Calculated properties

r2SCAN run on Gd2LuH3S3 (space group P-6m2) finished: calculated smallest valence-to-conduction band separation at the same k-point = 2.19 eV
r2SCAN run on SrLaMgRuO6 (space group R3) finished: D_calc = 6.09 g/cm^3, energy relative to competing phases = -18 meV/atom, cohesive energy (E_coh) = 5.76 eV atom⁻¹
r2SCAN+rVV10 run on BaMnBeAs2 (space group P4/nmm) finished: volume per atom = 21.2 Å3/atom
r2SCAN+U run on TiNb2O3 (space group P4/mmm) finished: D_calc = 6.45 g/cm^3, energy relative to competing phases = 60 meV/atom, N(EF) = 0.20 per eV per atom